Computed values

At the PBE level, CoCuSbP (P3m1) (+2% biaxial strain in the (11-20) plane, other dimensions held) shows a mean distance to the nearest neighbour of 2.394 Å, a shortest distance from Co to its first shell of neighbours of 2.281 Å and a longest distance from Co to its first shell of neighbours of 2.623 Å.

At the r2SCAN level, MgLa₂O₄ (I4/mmm) (+1.6% biaxial strain in (001), no Poisson relaxation) shows a mean distance to the nearest neighbour of 2.146 Å, a shortest distance from O to its first shell of neighbours of 1.975 Å and a longest distance from O to its first shell of neighbours of 2.318 Å.

At the PBE level, KSn₃P₃ (Pnma) (-3.6% uniaxial deformation along [010], cell otherwise fixed) shows a mean distance to the nearest neighbour of 2.661 Å, a shortest distance from K to its first shell of neighbours of 3.288 Å and a longest distance from K to its first shell of neighbours of 3.448 Å.

At the PBE level, In3Ga3Al2As8 (P3m1) (+2.4% biaxial strain in the (0001) plane, other dimensions held) shows a mean distance to the nearest neighbour of 2.562 Å, a shortest distance from Ga to its first shell of neighbours of 2.525 Å and a longest distance from Ga to its first shell of neighbours of 2.592 Å.

According to PBE, a sheet of HfSnSSe3 (on the lattice of HfTiSSe3) has a mean distance to the nearest neighbour of 2.594 Å, a height between the outermost atoms of 3.945 Å and a mean distance from the Sn site to its 6 nearest neighbours of 2.680 Å.

According to PBE+D3(BJ), skippenite (Bi₂Se₂Te) (R-3m) (+1.6% uniaxial deformation along [11-20], cell otherwise fixed) has a mean distance to the nearest neighbour of 2.947 Å, a shortest distance from Bi to its first shell of neighbours of 2.877 Å and a longest distance from Bi to its first shell of neighbours of 3.236 Å.

According to PBEsol, ordered Hf₀.₅Zr₀.₅O₂ (P-4m2) (fixed HfTiO₄ cell) has a mean distance to the nearest neighbour of 2.046 Å and a mean distance from the Zr site to its 4 nearest neighbours of 2.050 Å.

At the PBE level, WO₃ (R-3c) (remark: doubtful) shows a mean distance to the nearest neighbour of 1.917 Å, a lattice constant c of 13.29 Å and a mean distance from the W site to its 6 nearest neighbours of 1.917 Å.

At the PBEsol level, KBr (Fm-3m) (fixed KCl cell) shows a mean distance to the nearest neighbour of 3.124 Å and a mean distance from the Br site to its 6 nearest neighbours of 3.124 Å.

According to r²SCAN+rVV10, SnGeSeTe (Pm) (+5.4% [100]/[010] shear strain) has a mean distance to the nearest neighbour of 2.667 Å, a shortest distance from Ge to its first shell of neighbours of 2.528 Å and a longest distance from Ge to its first shell of neighbours of 2.778 Å.

At the PBEsol level, AgIn₃ (I4/mmm) (+2% biaxial strain in (001), no Poisson relaxation) shows a mean distance to the nearest neighbour of 3.185 Å, a shortest distance from Ag to its first shell of neighbours of 3.185 Å and a longest distance from Ag to its first shell of neighbours of 3.246 Å.

At the PBE level, Mo₃Os (Pm-3n) (fixed Nb₃Os cell) shows a mean distance to the nearest neighbour of 2.653 Å and a mean distance from the Mo site to its 14 nearest neighbours of 2.995 Å.

According to PBEsol, NaLaTi₂O₆ (P4/mmm) (+3.38% [110]/[001] shear strain) has a mean distance to the nearest neighbour of 2.072 Å, a shortest distance from O to its first shell of neighbours of 1.880 Å and a longest distance from O to its first shell of neighbours of 2.017 Å.

According to r2SCAN, ordered W₀.₂₅Mo₀.₇₅N (P-3m1) (-2.25% uniaxial deformation along [0001], cell otherwise fixed) has a mean distance to the nearest neighbour of 2.144 Å, a shortest distance from N to its first shell of neighbours of 2.123 Å and a longest distance from N to its first shell of neighbours of 2.190 Å.

According to PBE, Mg₆SiSnGe (Imm2) (+2.4% biaxial strain in (010), no Poisson relaxation) has a mean distance to the nearest neighbour of 2.827 Å, a shortest distance from Ge to its first shell of neighbours of 2.829 Å and a longest distance from Ge to its first shell of neighbours of 2.861 Å.

At the PBEsol level, Ba₂RuPbO₆ (P4/mmm) (+3.6% uniaxial deformation along [100], cell otherwise fixed) shows a mean distance to the nearest neighbour of 2.207 Å, a shortest distance from Ba to its first shell of neighbours of 2.879 Å and a longest distance from Ba to its first shell of neighbours of 3.100 Å.